## a Ge vacancy near the interface of Al2O3 on Ge(001), 3.3 Å into the Ge from interface 1, the upper (001) face of Ge against Al2O3, at a site bonded to 4 Ge
r2SCAN results
remark: one site in one model; the defect moves or rebonds away from this site; its rebonding leaves an atom further out short of a bond; not converged with the cell's size; a charge may be bound only by the small cell; the same calculation in HSE06 missed its lab check
transition level above valence band of Ge (-1/-2): 0.24 eV

## a regular Ge-Ge bond with added O near the interface of nitrided GeO2 on Ge(001), 1.1 Å into the Ge from interface 2
HISS results
remark: one site in one model; a metastable level in HSE06; its rebonding leaves an atom further out short of a bond; the same calculation in HSE06 missed its lab check
transition level above valence band of Ge (+2/+1): 0.45 eV